[LDA] PdRuNi2Ge2Si2 (Pm), 2 + 2 superlattice: V/N = 13.2 Å³/atom
[r2SCAN+D3(BJ)] GeSe2, nanosheet: formation energy per atom = -0.11 eV/atom
[PBEsol] WTe2, nanosheet: EA = 3.66 eV
[r²SCAN] anti-Ruddlesden–Popper Ca4As2O: reciprocal of the direction-averaged inverse hole effective mass = 0.503 mₑ